DFT results

Task: estimate the GGA-PBEsol result for the Zn3Mg3S5Se(010) surface (Cm) (17.7 Å thick).
Answer: electron affinity 3.54 eV

Task: estimate the HISS result for the NiMo2W3(010) surface (Amm2) (6.4 Å thick) (remark: doubtful: it includes the strain energy of another functional's geometry).
Answer: surface energy 3.55 J/m²

Q: What does MACE-MPA-0 (machine-learned potential) give for a neutral vacant silicon site (VSi) (site 1 of 3) in WNb2Si3C6 (P3m1) (vs. pure elements, 48 atoms/cell)?
A: The formation energy is 5.36 eV.

Task: estimate the r2SCAN+D3(BJ) result for Bi3SbS2Se4 (Pm).
Answer: bulk modulus 32 GPa

Q: What does HSE06 give for a neutral arsenic-on-phosphorus antisite (AsP) (next to 3 Al and 1 In) in ordered In0.625Al0.375P0.375As0.625 (Pm) (32-atom supercell)?
A: The computed widest gap near the Fermi level is 1.524 eV and the computed gap between filled and empty levels is 1.524 eV.

Q: What does r2SCAN+D3(BJ) give for a neutral vacant fluorine site (VF) in RhSrNaF6 (P312) (vs. pure elements, 27 atoms/cell)?
A: The formation energy is 4.51 eV.

Task: estimate the MACE-MPA-0 (machine-learned potential) result for phosphorus-site oxygen (OP) (site 2 of 3) in Al5GaP6 (P31m) (1 in every 18 substituted).
Answer: substitution energy -1.72 eV

Task: estimate the HSE06 result for the PbCaBa(101) surface (P4/nmm) (4.4 Å thick).
Answer: ionization potential 2.54 eV

Q: What does SCAN give for a neutral vacant scandium site (VSc) (site 2 of 4) in InSc4Y2N7 (Imm2) (28-atom supercell) (remark: doubtful: the moment doesn't fit the electron count, so bands are partly filled on this k-mesh)?
A: The net spin moment of the cell is 2.723 μB and the largest spin moment on one atom is 0.407 μB.

Q: What does WC give for Ag3Au2Mg4 (P-3m1)?
A: The density of states within about 0.4 eV of the Fermi level is 0.268 states/eV per atom.

Task: estimate the GGA-PBEsol result for the CoNb2Si2(100) surface (C2/m) (8.4 Å thick).
Answer: surface energy 2.80 J/m²

Q: What does HISS give for AlRh2Mn (Fm-3m)?
A: The computed band gap is 0.00 eV.